Computed values

Compound  Case  Method  Remark  Result
amorphous indium gallium zinc oxide with an atomic ratio of In:Ga:Zn = 3:2:1  defect-free  LAK ΔSCF on r2SCAN geometries  such values missed their lab check; a learned potential made the glass  shift in mean EB(O 1s) − EB(In 3d) with respect to crystalline In2O3, largest of 8 quenched samples 0.18 eV; sample-to-sample variation (1σ) of the shift in the average O 1s minus In 3d binding-energy separation for 8 quenched samples 0.06 eV; change in mean BE difference (O 1s minus Zn 2p) relative to crystalline ZnO, 8-sample quench average -0.33 eV; change in the mean O 1s − Zn 2p binding-energy difference relative to crystalline ZnO, lowest of 8 quenched samples -0.41 eV; shift in mean EB(O 1s) − EB(Zn 2p) with respect to crystalline ZnO, largest of 8 quenched samples -0.22 eV; sample-to-sample variation (1σ) of the shift in the average O 1s minus Zn 2p binding-energy separation for 8 quenched samples 0.07 eV
amorphous indium gallium zinc oxide with an atomic ratio of In:Ga:Zn = 2:1:1  defect-free  r2SCAN ΔSCF  such values missed their lab check; a learned potential made the glass  shift in mean EB(O 1s) − EB(In 3d) with respect to crystalline In2O3, largest of 8 quenched samples 0.09 eV; sample-to-sample variation (1σ) of the shift in the average O 1s minus In 3d binding-energy separation for 8 quenched samples 0.04 eV; change in mean BE difference (O 1s minus Zn 2p) relative to crystalline ZnO, 8-sample quench average -0.46 eV; change in the mean O 1s − Zn 2p binding-energy difference relative to crystalline ZnO, lowest of 8 quenched samples -0.56 eV; shift in mean EB(O 1s) − EB(Zn 2p) with respect to crystalline ZnO, largest of 8 quenched samples -0.26 eV; sample-to-sample variation (1σ) of the shift in the average O 1s minus Zn 2p binding-energy separation for 8 quenched samples 0.09 eV
amorphous indium gallium zinc oxide with an atomic ratio of In:Ga:Zn = 1:3:2  defect-free, quenched sample 8  r2SCAN ΔSCF  such values missed their lab check; a learned potential made the glass  change in the mean O 1s − In 3d binding energy difference relative to crystalline In2O3 0.35 eV; change in the average O 1s − Ga 2p binding energy difference relative to crystalline β-Ga2O3 -0.09 eV; change in the mean O 1s − Zn 2p binding energy difference relative to crystalline ZnO -0.23 eV
amorphous In-Ga oxide (In:Ga = 3:1)  defect-free, quenched sample 5  r2SCAN ΔSCF  such values missed their lab check; a learned potential made the glass  change in the mean O 1s − In 3d binding energy difference relative to crystalline In2O3 -0.01 eV; change in the average O 1s − Ga 2p binding energy difference relative to crystalline β-Ga2O3 -0.41 eV